When perovskite (BaTiO3)_8 containing 1 Ba-site Ca and 1 Ti-site Zr (single SQS cell, stress σ = 0, SG R3m, pseudocubic setting with a ≤ b ≤ c) is calculated with DFT (LDA) (remark: not checked against measurements), the lattice constant a is 3.965 Å, the lattice constant b is 3.965 Å, the lattice constant c is 3.965 Å, the volume per formula unit is 62.33 Å³, the mean bond angle at the anions that join octahedra is 173.0 degrees and the largest deviation of a cell angle from 90° is 0.2 degrees.

When ZnO:Hf with compensating cation vacancies, layered hexagonal with the layers fixed flat, cation-site fractions 2.08% Hf and 2.08% vacant (zero stress, one Zn46HfO48 special quasirandom structure (SQS)) is calculated with DFT (PBEsol) (remark: not checked against measurements), the lattice constant a is 3.405 Å and the lattice constant c is 4.530 Å.